crystal & case & theory & result \\
\hline
gaseous V(NCO)4⁺ & singlet, cation of: tetrakis(isocyanato)vanadium & ωB97X-D3(BJ) & charge on the V atom from Hirshfeld population analysis (HPA) 0.73 e; Hirshfeld charge on each isocyanato ligand 0.07 e \\
gaseous V(NtBu)Cl3⁻ & doublet, anion of: (tert-butylimido)trichlorovanadium & ωB97X-D3(BJ) & charge on the V atom from Hirshfeld population analysis (HPA) 0.28 e; tert-butylimide ligand charge (Hirshfeld) -0.28 e; Hirshfeld charge per Cl atom -0.33 e; unpaired spin population on vanadium from Hirshfeld analysis 1.05; net spin on the NC(CH₃)₃ ligand by Hirshfeld partitioning -0.16; Hirshfeld spin on each Cl 0.05 \\